Calculated properties

With PBE, we obtain for La₇Ni₃ [P6₃mc, No. 186] a ΔE_f of -0.23 eV atom⁻¹.
With r2SCAN+U+rVV10, we obtain for Mn3W2Br12 [P2/m] a ΔE_f of -0.88 eV atom⁻¹.
Calculations on Cr₂AsP₃ [Pm, No. 6] with r2SCAN yield a ΔE_f of -0.37 eV atom⁻¹.
Calculations on C₁₀H₁₀O₂S₂ [P1̄, No. 2] with r2SCAN+D4 yield a ΔE_f of -0.14 eV atom⁻¹.
With PBE, we obtain for Li2YNiAl2 [Cmcm] a ΔE_f of -0.35 eV atom⁻¹.
Calculations on Bi₂CoFeO₆ [P4mm, No. 99] with r2SCAN+U yield a ΔE_f of -1.40 eV atom⁻¹.
Calculations on TaNiBe₂B₂ [Cmmm, No. 65] with r2SCAN yield a ΔE_f of -0.33 eV atom⁻¹.
Calculations on TlUS₃ [Pnma, No. 62] with r2SCAN+rVV10 yield a ΔE_f of -1.21 eV atom⁻¹.